GaN (F-43m), in shear on (111) along [1-10], other stresses relaxed; RPBE; Cauchy shear stress τ under 21% shear deformation 12.4 GPa; Cauchy shear stress τ under 24.5% shear deformation 13.7 GPa; Cauchy shear stress τ under 28% shear deformation 14.8 GPa; Cauchy shear stress τ under 31.5% shear deformation 15.7 GPa; Cauchy shear stress τ under 35% shear deformation 16.3 GPa; Cauchy shear stress τ under 37% shear deformation 16.4 GPa
α-quartz SiO2(0001) with 9.7 geminal silanols per nm², then OH replaced by Cl at 0.7 per nm², recoil ejection of SiCl(OH) from the surface, one trajectory at 0 K in a 1.44 nm² cell, SiCl(OH) recoiling as a unit along the outward normal with 21.83 eV, with 2 Si-O bonds to the surface and Si 1.60 Å under the highest atom, departing fragment: kicked atoms with clinging ligands, less any broken away; r²SCAN molecular dynamics; peak binding force on the escaping fragment 9.30 eV/Å; rise of the departing fragment at the greatest force 1.02 Å
Ge(111), with one H on each top Ge atom, etch step (*Ge)3GeH + F2(g) → (*Ge)2GeHF + *GeF (F2 breaking the Ge-Ge back bond), 1.25 nm² cell; rev-vdW-DF2//r²SCAN+rVV10 (remark: not checked against measurements); ΔE (separated reactants → product) -5.09 eV
HfO2 (Pca21), F on O's site next to Ti on Hf's site, charge 0, spin 1/2, on the O site with 3 Hf at a mean 2.10 Å, about C1 symmetry, nucleus: O with 2 Hf at 2.01 to 2.09 Å and 1 Ti at 2.12 Å, 2.12 Å from the atom with the most spin; hybrid DFT (HSE06) (remark: the electron may be partly the host's own); ¹⁷O hyperfine coupling (Axx + Ayy + Azz)/3 2.46 MHz; anisotropic ¹⁷O hyperfine coupling constant b (A∥ = a + 2b) -2.04 MHz; eQV_zz/h at the ¹⁷O nucleus 1.83 MHz; nuclear quadrupole coupling asymmetry η 0.48; integrated spin magnetization in the atom's Voronoi volume 0.015 electrons; p-projected spin magnetization within the atom's PAW sphere 0.002 electrons